[r2SCAN meta-GGA] monoclinic Ni2Y4Zn3 in P2/m, (100)-oriented surface, no spin: surface energy γ = 1.1 J m-2
[r2SCAN meta-GGA] trigonal AlIr2O6 in P321, (20-21)-oriented surface: surface energy γ = 2.0 J m-2